{"formula": "ordered In0.6Ga0.4As0.5P0.3Sb0.2", "sg": "Cm", "xc": "DFT (PBEsol)", "mixing energy relative to In3Ga2P4Sb and In3Ga2As4Sb in the R3m structure [meV/atom]": 5.558}